Cu2NI in C2, (100) face, 4.7 Å film
functional: DFT (PBEsol)
electron affinity χ: 5.02 eV

ScTlS2 in P6_3/mmc, (11-20) face, 7.6 Å film
functional: r2SCAN meta-GGA
electron affinity χ: 2.81 eV

ordered Zr0.5Ti0.5S2 in P2_1/m, (010) face, 3.7 Å film
functional: DFT (PBE)
electron affinity χ: 5.04 eV

MgV2O6 in C2/m, (110) surface, 13.0 Å film
functional: DFT-LDA
electron affinity χ: 5.51 eV

ordered PbSe0.5Te0.5 in Pmc2_1, (010) face, 7.5 Å film
functional: DFT (PBEsol)
electron affinity χ: 2.94 eV

CaH2O2 in P-3m1, freestanding sheet, 2 layers
functional: PBE+D3(BJ)
electron affinity χ: 1.10 eV

cubic SrF2 in Fm-3m, (111) face, 6.8 Å film
functional: DFT (PBE)
electron affinity χ: 1.43 eV

CdI2-type MgI2, freestanding sheet, 2 layers
functional: r2SCAN+D3(BJ)
electron affinity χ: 2.48 eV